Simulation summary

formula; space group; system; method; result
CaPtZnAl2; I4mm; -; r2SCAN meta-GGA; DOS near EF (about ±0.4 eV) 0.462 states/eV per atom
SrMg5; #191; -; HISS; DOS near EF (about ±0.4 eV) 0.480 states/eV per atom
L12 PtNi3; Pm-3m; -; r2SCAN meta-GGA; "DOS near EF (about ±0.4 eV) 1.132 states/eV per atom; spin polarization ratio near the Fermi energy -72.69 %; maximum local spin moment 0.900 μ_B"
GeBiGaTe4; #12; -; HSE06 hybrid DFT; DOS near EF (about ±0.4 eV) 0.232 states/eV per atom
SrRuCoAs2; #119; neutral Ru antisite on the Co site, 25-atom host supercell; HSE06 hybrid DFT; DOS near EF (about ±0.4 eV) 0.276 states/eV per atom
Ni3Cu2Ga; #12; -; r2SCAN meta-GGA; DOS near EF (about ±0.4 eV) 0.464 states/eV per atom
Co2HfSi2; I4/mmm; As substituting for Co, 1 in 10; DFT (PBEsol); DOS near EF (about ±0.4 eV) 0.570 states/eV per atom
Ru4Co4Si3Ge; #6; -; DFT (PBEsol); "DOS near EF (about ±0.4 eV) 0.978 states/eV per atom; spin polarization ratio near the Fermi energy -1.66 %; maximum local spin moment 0.113 μ_B"